At the PBEsol ΔSCF on r2SCAN+rVV10 geometries level, a surface Ta atom (bonded to 3 N, and to O and C of the adsorbate; level with the adsorbate-free surface's top heavy atom; Ta-N 2.22 to 2.26 Å, Ta-adsorbate O 2.22 Å, Ta-adsorbate C 2.25 Å) beside reacted acetic acid (split into C2H3O (on Ta), O (on Ta) and H (on Ta)) on bare θ-TaN(0001), ending in Ta (coverage 1.12 per nm²) (remark: its lab check passed, but had no case like this; the surface is metastable, as it has a lower form; its calibration, in a metal, may not carry over; other products may be lower) shows a Ta 4f7/2 core-level binding energy (CLBE, Fermi-level reference, aligned to one measured peak) of 22.80 eV.